formula  symmetry  case  experiment  theory  result
Ge2W  I4/mmm  -  a = 3.32, c = 8.192 Å (MoSi2 type, Ge-rich limit of homogeneity range, quenched from 77 kbar synthesis, X-ray powder diffraction), density = 12.1 g/cm³ (MoSi2 type, X-ray density, Ge-rich limit of homogeneity range, X-ray powder diffraction)  PBE  unit-cell parameter a 3.341 Å; lattice parameter c 8.288 Å; density 11.81 g/cm^3; average distance from each atom to its closest neighbor 2.704 Å; minimum atomic pair distance r_min 2.695 Å
tetragonal AgInSe2  -  substitutional magnesium impurity at the silver site (MgAg), 1 in 8  -  r²SCAN  substitution energy E_sub -1.38 eV